Calculated properties

According to r2SCAN+D3(BJ)-ATM, Cs3At2IBr3Cl3 (space group Cm) has a computed E_gap of 2.20 eV.
At the r2SCAN meta-GGA level, CsRb3H4Po4 (space group Imm2) shows a N(E) within ~0.4 eV of EF of 0.438 states/eV per atom and an E_mix (ref. RbHPo and CsHPo, both Amm2) of 2.560 meV per atom.
At the r2SCAN+D3(BJ) level, Nb₃Ti₂Mo (space group Amm2, No. 38) shows an average volume per atom of 16.9 A^3/atom.
According to r2SCAN meta-GGA, In₂BP₃ (space group I-4m2, No. 119) (-1% biaxial strain parallel to (001)) has an εzz (z normal to the (001) plane) of 0.749 %.